Computed values

When alpha-mercury(II) iodide (P4₂/nmc) is calculated with the study of doping limits (r2SCAN+rVV10, against HSE06's band edges), the p-type doping limit above the valence-band top is 0.45 eV.